Simulation summary

Calculations on MgCd3S3Se in P3m1 (-2.4% isotropic strain within the (0001) plane) with r2SCAN meta-GGA yield a lattice parameter a of 4.071 Å, a c of 13.88 Å, a calculated density of 4.476 g/cm3, a mean nearest-neighbour distance of 2.516 Å, a minimum first-shell distance around S of 2.467 Å and a maximum first-shell S–neighbour separation r_max of 2.539 Å. With optB88-vdW, we obtain for TiP in Fm-3m (on the lattice of AlP) (remark: without LO-TO splitting) a highest Γ-point phonon frequency of 300 cm^-1. Calculations on Al3Zn2Sn in P4/mmm with vdW-DF-cx yield a density of states N(E) averaged over approximately E_F ± 0.2 eV of 0.431 states/eV per atom. Calculations on K3H2F in Immm with r²SCAN+D3(BJ) yield a cell volume per atom of 20.5 Å^3/atom. With DFT (PBEsol), we obtain for the potassium gallium tin sulfide KGaSnS4 in I-4 (+0.75% isotropic strain within the (001) plane) a static dielectric constant κ of 8.1. With DFT-LDA, we obtain for La2Y2Ge2O in I4/mmm (lattice fixed to that of La2Y2Sn2O) (remark: doubtful: the average over energy may be far from the value at the Fermi level itself, and can even change the other way) a density of states N(E) averaged over approximately E_F ± 0.2 eV of 1.073 states/eV per atom. Calculations on SnGeSi6 in P-42m (-1.2% isotropic strain within the (001) plane) with GFN1-xTB (tight binding) yield an E(ε) − E(0) of 2.558 meV atom⁻¹ and a mean in-plane stress (negative in compression) of -1.484 GPa. With vdW-DF-cx, we obtain for the Au-Cu-In compound Au2Cu3In in P-6m2 (remark: doubtful: it includes the strain energy of another functional's geometry) a ΔE_f of 0.12 eV/atom.